Simulation summary

DFT-r2SCAN predicts that MgBi₂O₆ (space group P4₂/mnm) (+1% equibiaxial strain in (001), other strain components zero) (remark: without LO-TO splitting) has a highest-frequency Γ mode without LO–TO splitting of 653 cm⁻¹.